Calculated properties

formula, symmetry, functional, DOS effective mass md* of the conduction band [m_e], conduction band effective density of states Nc at room temperature [cm^-3], energy separation to the next conduction band [eV], effective hole mass [m_e], hole density-of-states effective mass [m_e], 300 K effective density of valence-band states NV [cm^-3]
Sm4N2S3, C2/m, DFT-r2SCAN, 2.0, 7.3e+19, 1.07, 0.83, 1.2, 3.2e+19